Simulation summary

[HSE06@PBE] phase III nitrate of potash, +1% biaxial strain in the (10-10) plane, other dimensions held: theoretical band gap = 5.16 eV
[MACE-MPA-0 (machine-learned potential)] Nb3As [Pm-3n]: lowest optical phonon at the zone centre (negative if imaginary) = 111.0 cm⁻¹